DFT results

Q: What does HSE06 hybrid DFT give for interstitial oxygen near the interface between amorphous HfO₂ and the underlying amorphous In₃GaZn₂O₈ (5.9 Å into the amorphous HfO2 from interface 1, bonded to 2 Hf + 1 O at charge +2, bonded to 3 Hf at charge -2) (remark: one site in one model; a metastable level; includes a wider rearrangement of the stack; the defect moves or rebonds away from this site; not converged with the cell's size; this method missed its lab check; includes rebonding)?
A: The vertical level above valence band of amorphous In3GaZn2O8 (charge -1 to -2) is 2.87 eV, the relaxation energy after the vertical transition (charge -1 to -2) is 1.70 eV and the mass-weighted displacement ΔQ between the charge states (-1/-2) is 17.8 amu^½ Å.